Simulation summary

Calculations on Ga4Hg3I4 [C2/m, no. 12] with r2SCAN+rVV10 yield a calculated band gap with spin-orbit coupling of 0.00 eV.
Calculations on Ba4AgF10 [R-3m] with r2SCAN shifted to the HSE06 gap yield a calculated onset above band gap of 0.34 eV, an onset of direct absorption at 10 per μm of 5.78 eV, a direct absorption at 589 nm of 5.7 per μm and an efficiency of an ideal solar cell 0.5 μm thick by direct absorption of 17.3 %.
With r2SCAN, we obtain for Ga6Zn6Mg [Immm, no. 71] an absorption of a small sphere in water (400 to 700 nm) of 4.0 μm²/μm³ and an absorption of a small sphere in water (700 to 1350 nm) of 1.2 μm²/μm³.
Calculations on NiYO3 [R-3c, no. 167] with r2SCAN+U yield a resistivity times mean free path along worst axis of 35.3 ×10⁻¹⁶ Ω m² and a spin polarisation of current of 100 %.
With r2SCAN, we obtain for Ga2Ni3S2 [R-3m, no. 166] a mean interband ε2 from 800 to 2500 nm of 24.
With r2SCAN, we obtain for Pt4NiV [Cmmm, no. 65] an elastic constant (C44) of 96.1 GPa, an elastic constant (C55) of 153 GPa and an elastic constant (C66) of 92.7 GPa.
With r2SCAN, we obtain for VTi8Sb2 [Immm, no. 71] a states at Fermi level with spin-orbit coupling of 0.71 per eV per atom.
Calculations on CsLaS2O8 [P21/c, no. 14] with r2SCAN yield a mean Bader charge (Cs) of 0.93 e, a mean Bader charge (La) of 2.33 e, a mean Bader charge (S) of 4.07 e and a mean Bader charge (O) of -1.43 e.
With r2SCAN, we obtain for Rb3AuPb4 [Pmmn] a distance to the next valence band of 0.00 eV.
With r2SCAN, we obtain for ZnPd2La2 [P4/mbm, no. 127] a colour CIELAB (L*) of 78, a colour CIELAB (a*) of 2, a colour CIELAB (b*) of 9 and a colour CIELAB (C*) of 9.
With r2SCAN+rVV10, we obtain for ordered RbCd0.5Zn0.5P [P-6m2, no. 187] a mean Bader basin volume (Rb) of 28.2 Å³, a mean Bader basin volume (Cd) of 24.0 Å³, a mean Bader basin volume (Zn) of 19.8 Å³ and a mean Bader basin volume (P) of 33.1 Å³.
Calculations on SnRh3La2Ge4 [P-4m2, no. 115] with r2SCAN yield a density of 8.38 g/cm³.
Calculations on CuAgSrSe2 [C2/m, no. 12] with r2SCAN + spin-orbit coupling yield a valence spin splitting of 0.00 meV, a valence spin splitting coefficient α of 0.00 eV Å, a conduction spin splitting of 0.00 meV and a conduction spin splitting coefficient α of 0.00 eV Å.
Calculations on Ba2ZnIn [Fm-3m] with r2SCAN (remark: metallic, and in good metals electrons carry most of the heat) yield a bulk over shear modulus of 1.62, a longitudinal sound speed of 2.91 km/s, a transverse sound speed of 1.69 km/s, a mean sound speed of 1.88 km/s, a Debye temperature of 168 K and a minimum lattice thermal conductivity of 0.32 W/(m K).
Calculations on IrRhSc2 [P4/mmm, no. 123] with r2SCAN yield a mean Bader charge (Sc) of 1.61 e, a mean Bader charge (Rh) of -1.39 e and a mean Bader charge (Ir) of -1.83 e.
Calculations on AlGaMnSe4 [I-4, no. 82] with r2SCAN+rVV10 yield an electron density of states mass of 1.4 m_e, an effective density of conduction states at 300 K of 4.2e+19 per cm³, a distance to the next conduction band of its spin of 0.20 eV, a hole mass of 1.9 m_e, a hole density of states mass of 3.1 m_e and an effective density of valence states at 300 K of 1.4e+20 per cm³.
With HSE06, we obtain for At2Br [C2] a calculated band gap of 1.49 eV.
With r2SCAN+rVV10, we obtain for C10H13NOS [P-1, no. 2] a mean Bader basin volume (C) of 9.7 Å³, a mean Bader basin volume (H) of 6.4 Å³, a mean Bader basin volume (O) of 12.8 Å³, a mean Bader basin volume (N) of 14.4 Å³ and a mean Bader basin volume (S) of 32.0 Å³.
Calculations on IrZn2BiO8 [Cmmm, no. 65] with r2SCAN yield a volume of 11.5 Å³ per atom.
With r2SCAN+rVV10, we obtain for UHg3F6 [P-31m, no. 162] a magnetisation of 0.069 T and a spin polarisation at Fermi level of 0.0 %.
Calculations on AmLi4Sb2 [R-3m, no. 166] with r2SCAN yield a volume of 22.2 Å³ per atom.
With r2SCAN+rVV10, we obtain for Ba6NSe2I3 [C2/m, no. 12] a nearest neighbours (Ba–N) of 2.82 Å, a nearest neighbours (Ba–Se) of 3.21 Å and a nearest neighbours (Ba–I) of 3.50 Å.
With r2SCAN+U, we obtain for NaLi2UCl6 [R3] a net magnetic moment of 0.30 μB per atom.
Calculations on ErCu3O8Se2Cl francisite with r2SCAN+U yield a formation energy of -1.47 eV per atom.